[PET-OMat-S+D3(BJ) (machine-learned potential)] AgBS2 (I-42d): lowest zone-centre optic mode frequency (negative when imaginary) = 19.74 cm⁻¹
[HSE06 hybrid DFT] hexagonal Al₃In₂PdY₃ (P-62m): theoretical electronic band gap = 0.00 eV
[PET-OMAD-S (machine-learned potential)] tetragonal In₂AuAsTe₂ (I-4m2): bulk modulus K = 50 GPa
[r2SCAN+rVV10] Zr2SSeTe2 (R3m) (remark: doubtful: it includes the strain energy of another functional's geometry): formation enthalpy = -1.24 eV atom⁻¹
[DFT-LDA] tetragonal Ag₂CaSi₂ (I4/mmm): cell volume per atom = 18.0 Å³/atom
[HSE06 hybrid DFT] trigonal Ga₂In₂PAs₃ (P3m1): theoretical electronic band gap = 0.56 eV
[r2SCAN+SOC] monoclinic Ti₂W₂Si₃Ge (Pm): average DOS within approximately ±0.2 eV of the Fermi level = 0.458 states/eV per atom
[r2SCAN meta-GGA] trigonal HfBaSb₂O₈ (P-3m1): formation enthalpy = -2.22 eV atom⁻¹
[PET-MAD-S 1.6+D3(BJ) (machine-learned potential)] monoclinic AlNbO₄ (aluminum niobate) (P2/c), (100)-plane biaxial strain: -1%: cell volume per atom = 9.8 Å³/atom
[DFT (PBEsol)] tetragonal LuSF (P4/nmm) (remark: doubtful): static dielectric constant κ = 16.3
[BLYP] cubic AlNiP (F-43m) (remark: without LO-TO splitting): ω_max(Γ) = 280 cm⁻¹
[HSE06 hybrid DFT] rhombohedral ScMgSe₂ (R-3m): average DOS within approximately ±0.2 eV of the Fermi level = 0.400 states/eV per atom, Fermi-surface average of vF = 4.934 10⁵ m/s, Hill-averaged shear modulus GH = 44.79 GPa, Young's modulus (Voigt–Reuss–Hill average) = 112.0 GPa, C11 = 133.7 GPa, C12 = 45.20 GPa
[r2SCAN meta-GGA] delafossite CuScO₂ (R-3m), uniaxial [0001] strain of -1.2%: mean ε_trans = 0.441 %
[DFT (PBEsol)] orthorhombic Ag₃ScY (Cmcm): average DOS within approximately ±0.4 eV of the Fermi level = 0.683 states/eV per atom, maximum phonon frequency at Γ (simulation cell) = 198.8 cm⁻¹, mixing energy relative to Sc₂Ag₃ and Y₂Ag₃ in the I4/mmm structure = 14.45 meV per atom
[HSE06 hybrid DFT] rhombohedral Ca₂SSe (R-3m): theoretical electronic band gap = 3.12 eV
[PET-OMat-S (machine-learned potential)] cubic Ga₇Hg (Fm-3m): C11 = 42.20 GPa, C12 = 33.56 GPa, C44 = -3.92 GPa
[mBEEF] Sn3C (Imm2) (remark: doubtful: it includes the strain energy of another functional's geometry): formation enthalpy = 0.55 eV atom⁻¹
[DFT (PBEsol)] triclinic InMnAgTe₃ (P1): largest on-site spin moment = 4.130 μ_B
[HSE06 hybrid DFT] hexagonal LiTi₆As₂ (P-62m): C33 = 191.1 GPa, C44 = 102.3 GPa, ν (Hill average) = 0.232, vL (polycrystal) = 6.922 km/s, transverse acoustic velocity vT in polycrystalline form = 4.090 km/s, Debye temperature from elastic constants = 540.5 K
[r2SCAN+rVV10] monoclinic Sn₃TiTe₄S₄ (P2/m): average DOS within approximately ±0.4 eV of the Fermi level = 0.256 states/eV per atom, maximum phonon frequency at Γ (simulation cell) = 297.1 cm⁻¹
[r2SCAN+rVV10+SOC] GeSi (Iba2): average DOS within approximately ±0.2 eV of the Fermi level = 0.082 states/eV per atom
[AM05] WC-type ruthenium monoboride, (10-10)-plane biaxial strain: -2%: cell volume per atom = 9.6 Å³/atom
[HSE06 hybrid DFT] cubic GaTa₃ (Pm-3n): average DOS within approximately ±0.2 eV of the Fermi level = 0.971 states/eV per atom
[r2SCAN meta-GGA] Al3NP2 (Imm2), at 10 GPa: cell volume per atom = 15.3 Å³/atom